{"formula": "RuMnNbTi", "case": "thin film exposing the (110) face, approx. thickness 9 Å, Co instead of the outermost Mn", "xc": "r²SCAN", "remark": "doubtful", "density of states within about 0.2 eV of the Fermi level [states/eV per atom]": 0.683}
{"formula": "tetragonal Pt₃CoFe₄(100)", "sg": "I4/mmm, #139", "case": "slab thickness = 3.8 Å", "xc": "r²SCAN", "density of states within about 0.2 eV of the Fermi level [states/eV per atom]": 0.897, "largest spin moment on one atom [μB]": 3.429}
{"formula": "monoclinic Zn₆Au₂Pd(100)", "sg": "C2/m, #12", "case": "slab thickness = 4.2 Å", "xc": "HSE06", "density of states within about 0.2 eV of the Fermi level [states/eV per atom]": 0.326}
{"formula": "orthorhombic Cu₅Au(100)", "sg": "Cmmm, #65", "case": "slab thickness = 5.5 Å", "xc": "r²SCAN", "density of states within about 0.2 eV of the Fermi level [states/eV per atom]": 0.383}
{"formula": "tetragonal Zr₆C₂N(100)", "sg": "P4₂/mnm, #136", "case": "slab thickness = 10.8 Å", "xc": "HSE06", "density of states within about 0.2 eV of the Fermi level [states/eV per atom]": 0.445}
{"formula": "trigonal In₂Pd₄Ti₃(101̄0)", "sg": "P3̄m1, #164", "case": "slab thickness = 3.8 Å", "xc": "r²SCAN", "density of states within about 0.2 eV of the Fermi level [states/eV per atom]": 0.654, "spin polarisation near the Fermi level [%]": 9.53, "largest spin moment on one atom [μB]": 1.047}
{"formula": "hexagonal Ga₂Gd", "sg": "P6/mmm, #191", "xc": "r2SCAN-L", "density of states within about 0.2 eV of the Fermi level [states/eV per atom]": 0.420, "mean Fermi velocity [10⁵ m/s]": 5.650, "spin polarisation near the Fermi level [%]": -9.84, "largest spin moment on one atom [μB]": 6.814}
{"formula": "orthorhombic InNbTi₂(001)", "sg": "Cmcm, #63", "case": "slab thickness = 9.4 Å", "xc": "mBEEF", "density of states within about 0.2 eV of the Fermi level [states/eV per atom]": 1.260}
{"formula": "orthorhombic Mo₈WNb₃(001)", "sg": "Immm, #71", "case": "slab thickness = 4.7 Å", "xc": "HSE06", "density of states within about 0.2 eV of the Fermi level [states/eV per atom]": 1.091}
{"formula": "rhombohedral Sc₂SbTe", "sg": "R3m, #160", "xc": "HSEsol", "density of states within about 0.2 eV of the Fermi level [states/eV per atom]": 0.528, "mean Fermi velocity [10⁵ m/s]": 4.033}
{"formula": "trigonal AlCuPt(112̄0)", "sg": "P3̄m1, #164", "case": "slab thickness = 4.2 Å", "xc": "vdW-DF2", "remark": "doubtful", "density of states within about 0.2 eV of the Fermi level [states/eV per atom]": 0.438}
{"formula": "tetragonal Pd₃Pt₄Ir(100)", "sg": "I4/mmm, #139", "case": "slab thickness = 9.7 Å", "xc": "GGA-PBEsol", "remark": "doubtful", "density of states within about 0.2 eV of the Fermi level [states/eV per atom]": 1.725}
{"formula": "tetragonal NiCoLaP₂(100)", "sg": "I4̄m2, #119", "case": "slab thickness = 7.6 Å", "xc": "r²SCAN", "density of states within about 0.2 eV of the Fermi level [states/eV per atom]": 0.539, "spin polarisation near the Fermi level [%]": 15.82, "largest spin moment on one atom [μB]": 1.021}
{"formula": "tetragonal CoNbSi", "sg": "P4/nmm, #129", "xc": "r2SCAN+rVV10", "density of states within about 0.2 eV of the Fermi level [states/eV per atom]": 0.452}
{"formula": "hexagonal InTi₄MgN₂", "sg": "P6̄m2, #187", "xc": "HSE06", "density of states within about 0.2 eV of the Fermi level [states/eV per atom]": 0.408}
{"formula": "hexagonal Al₅NiSc₃(101̄0)", "sg": "P6̄2m, #189", "case": "slab thickness = 5.8 Å", "xc": "HSE06", "density of states within about 0.2 eV of the Fermi level [states/eV per atom]": 0.693}